Computed values

## the aqueous equilibrium [TaO(OH)3(H2O)2] + C5H9NO4 ⇌ [Ta(C5H8NO4)(OH)4(H2O)] + H2O, ligand, in any protonation state: L-glutamate
PBE0-D3(BJ)/SMD//B3LYP-D4 with no outer waters results
remark: not checked against measurements, and ωB97M-V/SMD's mean absolute error on binding constants is 9.3 log units
log10 of the equilibrium constant at 25 °C: 3.6

## N at a subsurface interstitial site of Cu(110), 1.8 N atoms/nm², lowest-energy site within 2.15 Å below the surface
BEEF-vdW on rescaled rev-vdW-DF2 geometries results
remark: the same calculation in rev-vdW-DF2 missed its lab check on pure metals; a host atom moved far off its site
absorption energy (N taken from gaseous NH3 minus 3/2 H2, negative if exothermic): 2.58 eV
energy relative to N on the surface: 0.54 eV